1. amorphous InGaZnO4 of low density (5.24 g/cm³), O atom (bonded to 1 In, 1 Ga and 1 Zn; 3.01 Å from the defect) at an O vacancy holding two H (charge 0; as two H on metals; the missing O was bonded to 2 In and 1 Ga; nearest metals Ga at 1.8 Å, In at 2.3 Å, In at 2.4 Å, Ga at 3.2 Å and Ga at 3.4 Å): HSE06 on r2SCAN geometries (remark: such values missed their lab check; a learned potential made the glass) quadrupole coupling C_Q of ¹⁷O 5.59 MHz